Within RPA@r2SCAN, WVMoCr (P4mm) is found to have an E_mix (ref. WMo2Cr and WV2Cr, both P4mm) of -55.96 meV atom⁻¹.